Formula	Space group	Case	Functional	Remark	Result
cubic SrCaPt	F-43m, No. 216	-	LDA	-	computed HOMO-LUMO energy gap ΔE_HL 0.000 eV
orthorhombic Ga5AlP5Sb	Pmm2, No. 25	Sn_P (site 2 of 5), 1 of 20 replaced	DD-RSH-CAM	-	computed HOMO-LUMO energy gap ΔE_HL 0.000 eV
trigonal InGa2TeSe2	P3m1, No. 156	P_Te (site 2 of 2), 1 of 8 replaced	PBEsol+D3(BJ)	-	computed HOMO-LUMO energy gap ΔE_HL 0.000 eV
monoclinic Ga4Al3N3P4	Cm, No. 8	neutral V_N (next to 1 Al and 3 Ga), calculated in a cell of 42 atoms	r²SCAN	-	computed HOMO-LUMO energy gap ΔE_HL 0.000 eV
Ge3Si2C3	Fmm2	-	WC	-	computed HOMO-LUMO energy gap ΔE_HL 0.172 eV
monoclinic Sn2PtSe6	C2/m, No. 12	Bi_Se (next to 1 Pt and 2 Sn), 1 of 18 replaced	optB88-vdW	-	computed HOMO-LUMO energy gap ΔE_HL 0.000 eV
orthorhombic CaV2O5	Pmmn, No. 59	Se_V, 1 of 8 replaced	DD-RSH-CAM	-	computed HOMO-LUMO energy gap ΔE_HL 3.778 eV; net μ_spin per cell 1 Bohr magnetons; highest spin moment of any atom 0.835 Bohr magnetons
tetragonal In3Ga2Al2As7	I-4m2, No. 119	Zn_Al, 1 of 4 replaced	PBEsol	-	computed HOMO-LUMO energy gap ΔE_HL 0.000 eV
In3GaAl4As8	Cm	Si substituting for In (site 3 of 3), 1 in 6	PBEsol	-	computed HOMO-LUMO energy gap ΔE_HL 0.000 eV
chalcopyrite copper gallium sulfide	I-42d, No. 122	Ta_Ga, 1 of 8 replaced	PBEsol	doubtful: two programs disagree under PBEsol	computed HOMO-LUMO energy gap ΔE_HL 0.000 eV
monoclinic ScAuOSe	P21, No. 4	neutral V_Au (2-fold site), calculated in a cell of 32 atoms	PBEsol	-	computed HOMO-LUMO energy gap ΔE_HL 0.000 eV
trigonal In4GaAlSb6	P3m1, No. 156	Sn_In (site 2 of 4), 25% Sn-doped	LDA	-	computed HOMO-LUMO energy gap ΔE_HL 0.000 eV